First-principles data

RPBE//rev-vdW-DF2 gives CN* → C* + N* on Rh(111) an activation barrier from the adsorbed reactant of 1.51 eV.
transition-state theory with Eckart tunneling on ωB97M-V//ωB97X-D3(BJ) gives the gas-phase reaction of PtCl2(CO)2 with SiH2Cl2 giving the oxidative-addition product PtH(SiHCl2)Cl2(CO)2 (remark: this method missed its lab check on rates; may be far slower at low pressure) a log10 of the reaction probability per collision (100 °C, high-pressure limit) of -17.5, a log10 of the reaction probability per collision (200 °C, high-pressure limit) of -14.9, a log10 of the reaction probability per collision (300 °C, high-pressure limit) of -13.2 and a log10 of the reaction probability per collision (400 °C, high-pressure limit) of -12.0.
LAK on r2SCAN geometries gives an In atom (bonded to 6 O at 2.06 to 2.34 Å) in amorphous In2O3 (a-In2O3) (defect-free, quenched sample 3) (remark: such values missed their lab check, which had only other elements; a learned potential made the glass) a quadrupole coupling C_Q of ¹¹⁵In of 201 MHz.
HSE06 on r2SCAN geometries predicts that an O atom (bonded to 2 Ga and 1 Zn at 1.81 to 1.98 Å) in amorphous InGaZnO4 of low density (4.75 g/cm³) (defect-free, quenched sample 4) (remark: such values missed their lab check; a learned potential made the glass) has a quadrupole coupling C_Q of ¹⁷O of 4.44 MHz.
DD-r2SCAN predicts that O on C's site in C (Fd-3m) (in its lowest form at each charge) (remark: the spin is unsure) has a lowest principal value of the elastic dipole (positive if it expands the crystal) (charge 0) of -3.0 eV, a middle principal value of the elastic dipole (positive if it expands the crystal) (charge 0) of 18.2 eV and a highest principal value of the elastic dipole (positive if it expands the crystal) (charge 0) of 22.1 eV.
rev-vdW-DF2 predicts that the reaction Ru(tmm)(CO)3(g) + 4 NH3(g) → Ru(s) + 4 HCN(g) + 3 CO(g) + 7 H2(g) (tmm: trimethylenemethane) (remark: this method missed its lab check, putting depositions too far uphill) has an electronic reaction energy of 10.83 eV, a reaction free energy with each gas at 1 bar (200 °C) of 3.24 eV, a reaction free energy with each gas at 1 bar (300 °C) of 2.02 eV and a reaction free energy with each gas at 1 bar (400 °C) of 0.79 eV.
rev-vdW-DF2//r2SCAN+rVV10 predicts that the reaction O-H* + HfCp2Me2 → O-Hf(C5H5)2Me* + CH4 (HfCp2Me2 = bis(cyclopentadienyl)dimethylhafnium) at a full inhibitor layer of bis(dimethylamino)dimethylsilane (bound by SiMe2(NMe2)2 + H* → SiC4H12N* + C2H7N; 2.1 per nm²), less one molecule per cell, on amorphous SiO2 with 4.1 OH per nm² (1.45 nm² cell) (remark: not checked against measurements; one patch of a glass that a learned potential made; the reference layer relaxed to a lower form; the slab has a lower form) has a transition-state energy (relative to the separated reactants) of 0.10 eV, an activation barrier (from the adsorbed state) of 0.83 eV, a shift of the transition-state energy by the inhibitor (inhibited less uninhibited surface, each at its best site) of 0.83 eV, a reaction energy (from the separated reactants to the adsorbed products) of -2.02 eV and a reaction energy (from the separated reactants to the separated products) of -1.93 eV.
RPBE//rev-vdW-DF2 gives the reaction CH3CC* → CH2CC* + H* on Ni-terminated δ-Ni2Si(100) (axes b < a < c) an activation barrier from the adsorbed reactant of 1.25 eV.